| crystal | space group | case | method | remark | result | measured |
|---|---|---|---|---|---|---|
| ScAlGa | Imma, no. 74 | - | PBE | doubtful: it includes the strain energy of another functional's geometry | energy relative to the composition-weighted average of ScAl₂ and ScGa₂ in their Fd-3m forms -20.90 meV atom⁻¹ | - |
| Li₂TaNbO₆ | R3, no. 146 | W substituting for Ta, 1-in-4 replacement | revPBE | doubtful | total spin moment per cell 0.321 μB; largest local spin magnetic moment μ_spin 0.140 μB | - |
| Bi₂S₃ | R-3m, no. 166 | atomically thin sheet, 3L | rev-vdW-DF2 | - | energy of cleavage 0.3 J/m2 | - |
| Li2ZnOSe | P4/mmm | neutral Zn-on-Li antisite, 40-atom cell, from the pure elements | r2SCAN | - | E_f 2.4 eV | - |
| Cu₂ScAlO₄ | P2/m, no. 10 | neutral Cu-on-Al antisite defect, 32-atom supercell | PBEsol | - | mean outward NN displacement Δr around the defect 0.135 Å; maximum change in position of a host atom 0.169 Å | - |
| chalcopyrite CuGaSe₂(110) | - | 10.1 Å thick film | optB86b-vdW | - | theoretical lowest direct band-gap energy E_dir 0.862 eV | bulk CuGaSe2 (chalcopyrite, I-42d): band gap = 1.7 eV |
| Si₂CGe(11-20) | R3m, no. 160 | 6.9 Å thick film | MACE-MPA-0 (machine-learned potential) | - | γ_surf 0.7 J/m2 | - |
| HfZr₂N₃ | P-3m1, no. 164 | - | PBE | - | a-axis lattice constant 3.233 Å; c-axis length 7.941 Å; mass density 9.307 g/cm^3; nearest-neighbor distance averaged over all atoms 2.271 Å; min. internuclear distance 2.257 Å | - |
| ZnSnBr6 | R3 | - | PBE+D3(BJ) | - | elastic stiffness c33 20.91 GPa; elastic stiffness c44 4.73 GPa; Poisson's ratio (Voigt–Reuss–Hill average) 0.266 | - |
| In₄TeS₅ | - | atomically thin sheet | PET-OMAD-S (machine-learned potential) | doubtful: the cell and its end members may not have kept one structure | alloy formation energy referenced to the corresponding In₂S₃ and In₂Te₃ sheets 42.17 meV atom⁻¹ | - |
| TiSi(100) | Cmmm, no. 65 | 10.8 Å thick film | PET-OMAD-S (machine-learned potential) | - | γ_surf 1.7 J/m2 | - |
| Hf₃O₈(010) | Cmmm, no. 65 | 16.8 Å thick film | PBE | - | vacuum work function 6.8 eV | - |